Calculated properties

Co6PtFe (P4/mmm) by RPBE -> total magnetic moment per atom 1.61 μB/atom
Ni9Fe2Mn (Cmmm), +3% isotropic strain within the (100) plane by PBE -> total magnetic moment per atom 1.22 μB/atom
Ba2CoGa3O8 (P21) by r2SCAN -> total magnetic moment per atom 0.00 μB/atom
CoPtFe2 (Pmmm), lattice parameters set to Fe2PtPd values by PBE -> total magnetic moment per atom 1.90 μB/atom
PtNi2Co2Si3 (Pm) by r2SCAN -> total magnetic moment per atom 0.26 μB/atom
hexagonal FeSe by PBEsol -> total magnetic moment per atom 1.26 μB/atom
PtCoFe (Imm2), +1% [010] uniaxial strain by PBEsol -> total magnetic moment per atom 1.57 μB/atom
VTiO4 (Pc), +1.5% [001] uniaxial strain by LDA+U -> total magnetic moment per atom 0.17 μB/atom